DFT results

Compound & System & Method & Remark & 29Si isotropic hyperfine interaction at the main spin-bearing atom, charge state 0 [MHz] \\
\hline
interstitial H near the interface of Al2O3 on Si(001) & 3.7 Å into the Si from interface 1, the upper (001) face of Si against Al2O3, bonded to 2 Si at charge +1, bonded to 1 Si at charge -1 & hybrid DFT (HSE06) & one site in one model; this method missed its lab check & -157.0 \\